Computed values

Formula, Case, Functional, Remark, Result
reaction MoH2Cp2* → MoH2(cyclo[CCHCHCHCH])(Cp)* + H* on Mo(110) precovered with 4.6 H per nm², slab cell with a surface area of 1.75 nm², harmonic transition-state theory on rev-vdW-DF2, "this method missed its lab check on clean surfaces' barriers; an adsorbate's ring lies on the surface, and has nearly left its metal; may be too fast, as any rise to the separated fragments isn't counted", log10 k_fwd (s⁻¹) at 200 °C 4.7; log10 k_fwd (s⁻¹) at 300 °C 6.2; log10 k_fwd (s⁻¹) at 400 °C 7.2
reaction N2H4* → 2 NH2* on Rh(111) precovered with 1.3 hfac per nm², "1.57 nm² cell, hfac: hexafluoroacetylacetonate", harmonic transition-state theory on RPBE//rev-vdW-DF2, -, "log10 k_fwd (s⁻¹) at 200 °C 8.6; log10 k_fwd (s⁻¹) at 300 °C 9.5; log10 k_fwd (s⁻¹) at 400 °C 10.2; log₁₀(k_−1/s⁻¹), reverse step, per site with θ = 1 for each reacting adsorbate, T = 300 °C 0.6"
reaction CH3OH* → CH3* + OH* on Ru(10-15) precovered with 1.2 dmbd per nm², "1.69 nm² cell, dmbd: 2,3-dimethylbutadiene", harmonic transition-state theory on r²SCAN+rVV10//rev-vdW-DF2, the same calculation in rev-vdW-DF2 missed its lab check on clean surfaces' barriers, "log10 k_fwd (s⁻¹) at 200 °C -0.1; log10 k_fwd (s⁻¹) at 300 °C 2.2; log10 k_fwd (s⁻¹) at 400 °C 3.8; log₁₀(k_−1/s⁻¹), reverse step, per site with θ = 1 for each reacting adsorbate, T = 300 °C -13.1; log10 of the reactive sticking coefficient at 300 °C, neglecting site blocking by the layer -4.6"
"elementary step CH3I* → CH3* + I* on the Si-terminated ZrSi2(021) surface, axes c < a < b", -, harmonic transition-state theory on rev-vdW-DF2, this method missed its lab check on barriers, "log10 k_fwd (s⁻¹) at 200 °C 6.3; log10 k_fwd (s⁻¹) at 300 °C 7.4; log10 k_fwd (s⁻¹) at 400 °C 8.2; log₁₀(k_−1/s⁻¹), reverse step, per site with θ = 1 for each reacting adsorbate, T = 300 °C -11.0; log10 of the reaction probability per gas-surface collision at 300 °C -1.8"
the reaction Al(C2H5)(hfac)* → Al(C2H5)* + hfac* on Al/Cu-terminated θ-CuAl2(101), hfac: hexafluoroacetylacetonate, harmonic transition-state theory on rev-vdW-DF2, this method missed its lab check on barriers; the surface itself rearranges, "log10 k_fwd (s⁻¹) at 200 °C -0.8; log10 k_fwd (s⁻¹) at 300 °C 1.7; log10 k_fwd (s⁻¹) at 400 °C 3.5; log₁₀(k_−1/s⁻¹), reverse step, per site with θ = 1 for each reacting adsorbate, T = 300 °C 9.3"
surface reaction Mo(HBr)NBr2(ads) → MoNBr2(ads) + HBr(ads) on Mo/N-terminated β-Mo2N(001), -, harmonic transition-state theory on r²SCAN+rVV10//rev-vdW-DF2, the same calculation in rev-vdW-DF2 missed its lab check on barriers; a bond is so stretched that an adsorbate may be little more than its pieces; the saddle has no imaginary mode on a rigid slab, log10 k_fwd (s⁻¹) at 200 °C 12.2; log10 k_fwd (s⁻¹) at 300 °C 12.2; log10 k_fwd (s⁻¹) at 400 °C 12.2
reaction TiCpCl3* + H* → TiCpCl2* + HCl* on N/Ti-terminated TiN(100), -, harmonic transition-state theory on optB88-vdW//rev-vdW-DF2, "the same calculation in rev-vdW-DF2 missed its lab check on barriers; an adsorbed state has a lower form, perhaps behind a barrier; only an estimate, as no saddle converged; a reactant or product has no intact minimum", "log10 of the forward rate constant in s⁻¹ at 200 °C, per site at unit coverages 3.1; log10 of the forward rate constant in s⁻¹ at 300 °C, per site at unit coverages 4.7; log10 of the forward rate constant in s⁻¹ at 400 °C, per site at unit coverages 5.8"
reaction TiF4* → TiF3* + F* on Al-terminated γ-TiAl(110) precovered with 3.7 CH3CH(CH2)CH3 per nm², slab cell with a surface area of 1.37 nm², harmonic transition-state theory on optB88-vdW//rev-vdW-DF2, "the same calculation in rev-vdW-DF2 missed its lab check on clean surfaces' barriers; the surface itself rearranges; may include a further rebuilding of the surface; may be too fast, as any rise to the separated fragments isn't counted", log10 k_fwd (s⁻¹) at 200 °C 4.0; log10 k_fwd (s⁻¹) at 300 °C 5.6; log10 k_fwd (s⁻¹) at 400 °C 6.8